Computed values

Q: What does r²SCAN give for tetragonal B7NSb6 (space group I-4m2)?
A: The density is 5.954 g/cm³, the mean distance to the nearest neighbour is 2.184 Å, the lattice constant a is 3.603 Å, the lattice constant c is 35.23 Å and the mean distance from the Sb site to its 4 nearest neighbours is 2.239 Å.

Q: What does r²SCAN give for orthorhombic Ta4CoNi (space group F222)?
A: The density is 15.12 g/cm³ and the mean distance to the nearest neighbour is 2.559 Å.

Task: estimate the r²SCAN result for hexagonal Hf4CdC2As (space group P-6m2).
Answer: density 11.53 g/cm³, mean distance to the nearest neighbour 2.451 Å, lattice constant a 3.351 Å, lattice constant c 13.71 Å and mean distance from the Cd site to its 12 nearest neighbours 3.251 Å

Task: estimate the PBEsol result for trigonal Mg3Hg3Se2Te4 (space group P3m1).
Answer: density 5.884 g/cm³, mean distance to the nearest neighbour 2.707 Å, lattice constant a 4.486 Å, lattice constant c 21.75 Å and mean distance from the Hg site to its 4 nearest neighbours 2.784 Å

Q: What does r²SCAN give for YC (space group Cmcm)?
A: The density is 5.183 g/cm³, the mean distance to the nearest neighbour is 2.091 Å, the lattice constant a is 3.394 Å, the lattice constant b is 12.99 Å, the lattice constant c is 2.934 Å and the mean distance from the C site to its 2 nearest neighbours is 1.669 Å.

Q: What does PBEsol give for Zr2Ti2Si3GeTe4 (space group C2)?
A: The density is 6.606 g/cm³, the mean distance to the nearest neighbour is 2.701 Å, the lattice constant a is 7.309 Å, the lattice constant b is 17.80 Å, the lattice constant c is 7.309 Å and the β of the conventional cell is 90.00 °.

Q: What does HSE06 give for rhombohedral KTlCa2Br6 (space group R3)?
A: The density is 3.727 g/cm³, the mean distance to the nearest neighbour is 2.981 Å, the lattice constant a is 7.904 Å, the lattice constant c is 19.84 Å and the mean distance from the Ca site to its 6 nearest neighbours is 2.908 Å.

Q: What does r²SCAN give for tetragonal Fe5Pt4Mn (space group P4/mmm)?
A: The density is 13.42 g/cm³, the mean distance to the nearest neighbour is 2.670 Å, the lattice constant a is 2.730 Å, the lattice constant c is 18.51 Å and the mean distance from the Mn site to its 12 nearest neighbours is 2.675 Å.

Q: What does r²SCAN give for Ga3SbAs4 (space group P3m1)?
A: The density is 5.145 g/cm³, the mean distance to the nearest neighbour is 2.490 Å, the lattice constant a is 4.003 Å, the lattice constant c is 14.67 Å and the mean distance from the Sb site to its 4 nearest neighbours is 2.859 Å.

Q: What does r²SCAN give for tetragonal WNi2Ga (space group P4/mmm)?
A: The density is 12.34 g/cm³, the mean distance to the nearest neighbour is 2.527 Å, the lattice constant a is 2.696 Å, the lattice constant c is 6.866 Å and the mean distance from the W site to its 12 nearest neighbours is 2.663 Å.

Q: What does PBEsol give for tetragonal Ti4CrCu3 (space group P4/mmm)?
A: The density is 6.486 g/cm³, the mean distance to the nearest neighbour is 2.609 Å, the lattice constant a is 3.012 Å, the lattice constant c is 12.25 Å and the mean distance from the Cu site to its 8 nearest neighbours is 2.645 Å.

Q: What does PBEsol give for FeMnNi3 (space group Imm2)?
A: The density is 8.846 g/cm³, the mean distance to the nearest neighbour is 2.454 Å, the lattice constant a is 2.479 Å, the lattice constant b is 3.462 Å, the lattice constant c is 12.55 Å and the mean distance from the Mn site to its 12 nearest neighbours is 2.485 Å.

Task: estimate the rev-vdW-DF2 result for cubic carbon monoxide (CO) (space group Fm-3m).
Answer: density 2.984 g/cm³, mean distance to the nearest neighbour 1.983 Å, lattice constant a 3.965 Å and shortest distance from C to another atom 1.983 Å
Experimentally, CO (solid) has a density of 929 kg/m³, or 0.929 g/cm³ (65 K).

Task: estimate the HSE06 result for orthorhombic ordered Hg0.5Mg0.25Zn0.25Se (space group Fmm2).
Answer: density 6.204 g/cm³ and mean distance to the nearest neighbour 2.541 Å

Task: estimate the r²SCAN result for rhombohedral Sr3In4O9 (space group R32).
Answer: density 6.091 g/cm³, mean distance to the nearest neighbour 2.216 Å, lattice constant a 5.801 Å, lattice constant c 24.30 Å and mean distance from the Sr site to its first shell of neighbours 2.547 Å

Q: What does r²SCAN give for HfScIr2 (space group P4/mmm)?
A: The density is 14.72 g/cm³ and the mean distance to the nearest neighbour is 2.805 Å.

Task: estimate the PBEsol result for hexagonal gallium(II) sulfide (GaS) (space group P6_3/mmc) (started as NiAs type).
Answer: density 4.802 g/cm³, mean distance to the nearest neighbour 2.607 Å, lattice constant a 3.556 Å, lattice constant c 6.428 Å and shortest distance from Ga to another atom 2.607 Å
Experiment gives GaS (hexagonal (lamellar), P63/mmc) a density of 3.86 g/cm³.

Task: estimate the HSE06 result for rhombohedral NaBiCl6 (space group R-3m).
Answer: density 2.683 g/cm³, mean distance to the nearest neighbour 2.656 Å, lattice constant a 7.028 Å, lattice constant c 19.30 Å and mean distance from the Na site to its 12 nearest neighbours 3.936 Å

Task: estimate the PBEsol result for RuCrIr6 (space group P4/mmm) (remark: not the ground state).
Answer: density 19.82 g/cm³, mean distance to the nearest neighbour 2.675 Å, lattice constant a 3.796 Å, lattice constant c 7.595 Å and mean distance from the Cr site to its 12 nearest neighbours 2.676 Å

Q: What does HSE06+D3 give for monoclinic ordered InSe1.25S0.75 (space group Cm) (Cm order with 33% unlike pairs)?
A: The density is 5.245 g/cm³, the mean distance to the nearest neighbour is 2.478 Å, the lattice constant a is 22.37 Å, the lattice constant b is 3.839 Å, the lattice constant c is 7.163 Å and the β of the conventional cell is 102.0 °.

Q: What does r²SCAN give for tetragonal Pb2Cd3SeTe4 (space group I4mm)?
A: The density is 7.425 g/cm³, the mean distance to the nearest neighbour is 2.959 Å, the lattice constant a is 4.430 Å, the lattice constant c is 30.56 Å and the mean distance from the Cd site to its first shell of neighbours is 3.049 Å.

Task: estimate the r²SCAN result for tetragonal Ag2Cu5 (space group I4/mmm) (started as Immm).
Answer: density 9.632 g/cm³, mean distance to the nearest neighbour 2.535 Å, lattice constant a 2.800 Å and shortest distance from Ag to another atom 2.703 Å

Task: estimate the r²SCAN result for hexagonal dicobalt silicide (Co2Si) (space group P-62m).
Answer: density 7.557 g/cm³, mean distance to the nearest neighbour 2.348 Å, lattice constant a 6.489 Å, lattice constant c 2.638 Å and mean distance from the Co site to its first shell of neighbours 2.473 Å
In experiments on Co2Si (C37, Pnma), the density is 7.28 g/cm³.

Q: What does PBEsol give for orthorhombic Zr3Pb3C4Ge2 (space group Pmm2)?
A: The density is 7.339 g/cm³, the mean distance to the nearest neighbour is 2.330 Å, the lattice constant a is 3.645 Å, the lattice constant b is 3.655 Å, the lattice constant c is 18.49 Å and the mean distance from the Zr site to its first shell of neighbours is 2.372 Å.